First-principles data

thermally activated (plasma-free) ALD of CoAl on CoAl(110) exposing both Al and Co, half-cycles in the order Co(CO)3(NO), Al(C2H5)3, doses: 10 Pa for 2 s then 100 Pa for 10 s, with 5 s purges
functional: a mean-field microkinetic model on optB88-vdW//rev-vdW-DF2 (worse than guessing on published processes)
remark: this model missed its lab check; growth from the precursor alone may be false; the model has no sink for the precursor's carbon, so any that stays limits growth; saturation is unsure, as dense layers rebuild the surface; no growth of CoAl, with solid AlN favoured; that may be false, as this functional puts deposition too far uphill; the co-reactant alone keeps depositing its own metal; not yet steady
net Al GPC at 300 °C: 0.0084 atoms/nm²
net Co GPC at 300 °C: 0.033 atoms/nm²